Computed values

transition-state theory with Eckart tunneling on ωB97M-V//ωB97X-D3(BJ) gives the reaction of SiH(CH3)3 with H2 to form SiH2(CH3)2 and CH4 in the gas phase (remark: this method missed its lab check on rates) a common logarithm of the limiting high-pressure reaction probability per collision at 100 °C of -43.8, a common logarithm of the limiting high-pressure reaction probability per collision at 200 °C of -35.5, a common logarithm of the limiting high-pressure reaction probability per collision at 300 °C of -30.0 and a common logarithm of the limiting high-pressure reaction probability per collision at 400 °C of -26.1. transition-state theory with Eckart tunneling on ωB97M-V//ωB97X-D3(BJ) predicts that the gas-phase ligand exchange Ru(Me-amd)2(CO)2 + AlH3 → RuH(Me-amd)(CO)2 + AlH2(Me-amd) (Me-amd: N,N'-dimethylacetamidinate) (remark: not checked against measurements; in ωB97M-V at 300 °C it's limited by collisions, so only an upper bound; one step's saddle wasn't found in DFT; overstated, as the saddle lies below the reactants) has a common logarithm of the limiting high-pressure reaction probability per collision at 400 °C of 0.0. transition-state theory with Eckart tunneling on ωB97M-V//ωB97X-D3(BJ) predicts that the gas-phase formation of WH4(O) and SiH3Cl from WH3(O)Cl and SiH4 via ligand exchange (remark: not checked against measurements) has a common logarithm of the limiting high-pressure reaction probability per collision at 100 °C of -14.7, a common logarithm of the limiting high-pressure reaction probability per collision at 200 °C of -12.5, a common logarithm of the limiting high-pressure reaction probability per collision at 300 °C of -11.0 and a common logarithm of the limiting high-pressure reaction probability per collision at 400 °C of -10.0. transition-state theory with Eckart tunneling on ωB97M-V//ωB97X-D3(BJ) gives the gas-phase silylation Mo((CH3)3CN)2Cl2 + Si2H6 → Mo((CH3)3CN)2(SiH3)Cl + SiH3Cl (remark: not checked against measurements) a common logarithm of the limiting high-pressure reaction probability per collision at 100 °C of -23.2, a common logarithm of the limiting high-pressure reaction probability per collision at 200 °C of -19.7, a common logarithm of the limiting high-pressure reaction probability per collision at 300 °C of -17.4 and a common logarithm of the limiting high-pressure reaction probability per collision at 400 °C of -15.7. transition-state theory with Eckart tunneling on ωB97M-V//ωB97X-D3(BJ) gives MoO2I2(g) + CH3CH(CH3)OH(g) → MoO2(CH3CH(CH3)O)I(g) + HI(g) (remark: this method missed its lab check on rates) a common logarithm of the limiting high-pressure reaction probability per collision at 100 °C of -10.4, a common logarithm of the limiting high-pressure reaction probability per collision at 200 °C of -9.5, a common logarithm of the limiting high-pressure reaction probability per collision at 300 °C of -9.0 and a common logarithm of the limiting high-pressure reaction probability per collision at 400 °C of -8.6. transition-state theory with Eckart tunneling on ωB97M-V//ωB97X-D3(BJ) gives the gas-phase protolysis Ni(EtCp)2 + CH3OH → Ni(CH3O)(EtCp) + EtCpH (EtCpH: 1-ethylcyclopentadiene) (remark: this method missed its lab check on rates) a common logarithm of the limiting high-pressure reaction probability per collision at 100 °C of -17.8, a common logarithm of the limiting high-pressure reaction probability per collision at 200 °C of -15.3, a common logarithm of the limiting high-pressure reaction probability per collision at 300 °C of -13.6 and a common logarithm of the limiting high-pressure reaction probability per collision at 400 °C of -12.4. transition-state theory with Eckart tunneling on ωB97M-V//ωB97X-D3(BJ) predicts that the gas-phase protolysis Co(EtCp)2 + N2H4 → Co(NH2NH)(EtCp) + EtCpH (EtCpH: 1-ethylcyclopentadiene) (remark: this method missed its lab check on rates) has a common logarithm of the limiting high-pressure reaction probability per collision at 100 °C of -22.8, a common logarithm of the limiting high-pressure reaction probability per collision at 200 °C of -19.2, a common logarithm of the limiting high-pressure reaction probability per collision at 300 °C of -16.8 and a common logarithm of the limiting high-pressure reaction probability per collision at 400 °C of -15.1. transition-state theory with Eckart tunneling on ωB97M-V//ωB97X-D3(BJ) predicts that the Si(OCH2)(OCH3)3 + NH3 abstraction channel of the gas-phase Si(OCH3)4 + NH2 reaction has a common logarithm of the limiting high-pressure reaction probability per collision at 100 °C of -7.0, a common logarithm of the limiting high-pressure reaction probability per collision at 200 °C of -6.5, a common logarithm of the limiting high-pressure reaction probability per collision at 300 °C of -6.1 and a common logarithm of the limiting high-pressure reaction probability per collision at 400 °C of -5.7. transition-state theory with Eckart tunneling on ωB97M-V//ωB97X-D3(BJ) gives the reaction of Ti(OH)3I with H2O to form Ti(OH)4 and HI in the gas phase (remark: this method missed its lab check on rates) a common logarithm of the limiting high-pressure reaction probability per collision at 100 °C of -6.5, a common logarithm of the limiting high-pressure reaction probability per collision at 200 °C of -6.1, a common logarithm of the limiting high-pressure reaction probability per collision at 300 °C of -5.9 and a common logarithm of the limiting high-pressure reaction probability per collision at 400 °C of -5.7. transition-state theory with Eckart tunneling on ωB97M-V//ωB97X-D3(BJ) gives the gas-phase addition OsO4 + CH3OH → OsO3(CH3O)(OH) (remark: not checked against measurements; may be far slower at low pressure) a common logarithm of the limiting high-pressure reaction probability per collision at 100 °C of -18.4, a common logarithm of the limiting high-pressure reaction probability per collision at 200 °C of -15.5, a common logarithm of the limiting high-pressure reaction probability per collision at 300 °C of -13.6 and a common logarithm of the limiting high-pressure reaction probability per collision at 400 °C of -12.2. transition-state theory with Eckart tunneling on ωB97M-V//ωB97X-D3(BJ) predicts that the gas-phase formation of SiHBrCl2 and BBr2Cl from SiHCl3 and BBr3 via ligand exchange (remark: not checked against measurements) has a common logarithm of the limiting high-pressure reaction probability per collision at 100 °C of -22.3, a common logarithm of the limiting high-pressure reaction probability per collision at 200 °C of -18.8, a common logarithm of the limiting high-pressure reaction probability per collision at 300 °C of -16.5 and a common logarithm of the limiting high-pressure reaction probability per collision at 400 °C of -14.9. transition-state theory with Eckart tunneling on ωB97M-V//ωB97X-D3(BJ) gives the gas-phase formation of CoI(CO)3 and SiH2ICH2CHCH2 from Co(CH2CHCH2)(CO)3 and SiH2I2 via ligand exchange (remark: not checked against measurements; needs a change of spin, so may be far slower; another path, which needs no crossing of spins, may set the rate) a base-10 logarithm of the probability of reaction per collision on the triplet surface at 100 °C in the high-pressure limit of -18.9, a base-10 logarithm of the probability of reaction per collision on the triplet surface at 200 °C in the high-pressure limit of -15.9, a base-10 logarithm of the probability of reaction per collision on the triplet surface at 300 °C in the high-pressure limit of -13.9 and a base-10 logarithm of the probability of reaction per collision on the triplet surface at 400 °C in the high-pressure limit of -12.4.